First-principles data

| Compound | System | Method | Density of states within about 0.2 eV of the Fermi level [states/eV per atom] | Mean Fermi velocity [10⁵ m/s] |
|---|---|---|---|---|
| beta-AgMg | on the lattice of AgCd | WC | 0.290 | 12.83 |